DFT results

Within r2SCAN+rVV10, polar orthorhombic ZrO2 (space group 29) with cation-site La at 6.25% and compensating O vacancies on 1.56% of the O sublattice (one Zr30La2O63 quasi-random supercell as a single-domain (001) film, equibiaxial strain of +2%, Voigt axes set with 1 on the long axis and 3 on the polarization vector counted from the fluorite structure) (remark: not checked against measurements) is found to have an out-of-plane d33,f of a substrate-clamped film of -7.05 pm/V.